First-principles data

Q: What does r2SCAN + a Boltzmann size-effect model give for Ca2Pt2Cd (space group Immm, No. 71) (single-crystalline, (001) top surface, I ∥ [100], specularity parameter p = 0 at all surfaces) (remark: not checked against measurements; its bulk resistivity comes from a calculation that missed its lab check)?
A: The square-wire resistivity at 295 K (5 nm wide) is 26.4 μΩ cm, the square-wire resistivity at 295 K (10 nm wide) is 17.4 μΩ cm and the square-wire resistivity at 295 K (20 nm wide) is 12.9 μΩ cm.

Task: estimate the r2SCAN + a Boltzmann size-effect model result for ScPtGa (space group Pnma, No. 62) (single-crystalline, (101) top surface, I ∥ [010], specularity parameter p = 0 at all surfaces) (remark: not checked against measurements; its bulk resistivity comes from a calculation that missed its lab check).
Answer: square-wire resistivity at 295 K (5 nm wide) 51.8 μΩ cm, square-wire resistivity at 295 K (10 nm wide) 39.2 μΩ cm and square-wire resistivity at 295 K (20 nm wide) 33.1 μΩ cm

Q: What does RPBE + a Boltzmann size-effect model give for LuAlSi (space group Cmcm, No. 63) (monocrystalline, zero surface specularity, mean over crystallographic orientations) (remark: not checked against measurements; its bulk resistivity comes from a calculation that missed its lab check)?
A: The square-wire resistivity at 295 K (5 nm wide) is 62.9 μΩ cm, the square-wire resistivity at 295 K (10 nm wide) is 40.6 μΩ cm, the square-wire resistivity at 295 K (20 nm wide) is 29.2 μΩ cm and the square-wire resistivity at 295 K (50 nm wide) is 22.5 μΩ cm.

Task: estimate the RPBE + a Boltzmann size-effect model result for CaAu2 (space group Imma, No. 74) (monocrystalline, zero surface specularity, mean over crystallographic orientations) (remark: not checked against measurements; its bulk resistivity comes from a calculation that missed its lab check).
Answer: square-wire resistivity at 295 K (5 nm wide) 51.9 μΩ cm, square-wire resistivity at 295 K (10 nm wide) 34.0 μΩ cm, square-wire resistivity at 295 K (20 nm wide) 25.0 μΩ cm and square-wire resistivity at 295 K (50 nm wide) 19.8 μΩ cm

Q: What does r2SCAN + a Boltzmann size-effect model give for Nb3B4 (space group Immm, No. 71) (single-crystalline, (100) top surface, I ∥ [010], specularity parameter p = 0 at all surfaces) (remark: not checked against measurements; its bulk resistivity comes from a calculation that missed its lab check)?
A: The square-wire resistivity at 295 K (5 nm wide) is 35.3 μΩ cm, the square-wire resistivity at 295 K (10 nm wide) is 22.6 μΩ cm and the square-wire resistivity at 295 K (20 nm wide) is 16.1 μΩ cm.

Q: What does PBEsol + a Boltzmann size-effect model give for monoclinic CoGe (monocrystalline, zero surface specularity, mean over crystallographic orientations) (remark: not checked against measurements; its bulk resistivity comes from a calculation that missed its lab check)?
A: The square-wire resistivity at 295 K (5 nm wide) is 74.2 μΩ cm, the square-wire resistivity at 295 K (10 nm wide) is 53.1 μΩ cm, the square-wire resistivity at 295 K (20 nm wide) is 42.2 μΩ cm and the square-wire resistivity at 295 K (50 nm wide) is 35.7 μΩ cm.